[PBEsol] solute Bi at a Σ = 3 (110) twist boundary in BCC Mo, A = 0.84 nm² per solute (remark: only its sign in r2SCAN was checked against measurements): Rice-Wang change in the work of separation per solute atom (negative if embrittling) (solute left where the cleavage finds it) = -3.49 eV